Computed values

Formula	Space group	Theory	Remark	Result
orthorhombic Ca₃Ru₂O₇ (bilayer calcium ruthenate)	Cmc2₁	PBEsol+U	signs depend on the cell's orientation	piezoelectric modulus e34 0.03 C m⁻²; piezoelectric modulus e36 0.03 C m⁻²
orthorhombic Gd₂Ti₂O₇ (gadolinium titanate)	Cmc2₁	r2SCAN and HSE06	signs depend on the cell's orientation	piezoelectric modulus e15 -1.16 C m⁻²; piezoelectric modulus e24 2.03 C m⁻²; piezoelectric modulus e31 -0.66 C m⁻²; piezoelectric modulus e32 -0.33 C m⁻²; piezoelectric modulus e33 -2.99 C m⁻²
hexagonal CuY₃SiS₇	P6₃	r2SCAN meta-GGA	signs depend on the cell's orientation	piezoelectric modulus e14 -0.08 C m⁻²; piezoelectric modulus e15 -0.28 C m⁻²; piezoelectric modulus e31 -0.42 C m⁻²; piezoelectric modulus e33 1.52 C m⁻²
rhombohedral MoAlSc₂O₆	R3	r2SCAN+U and HSE06	signs depend on the cell's orientation	piezoelectric modulus e11 0.01 C m⁻²; piezoelectric modulus e14 -0.04 C m⁻²; piezoelectric modulus e15 -0.23 C m⁻²; piezoelectric modulus e22 -0.20 C m⁻²; piezoelectric modulus e31 0.07 C m⁻²; piezoelectric modulus e33 0.93 C m⁻²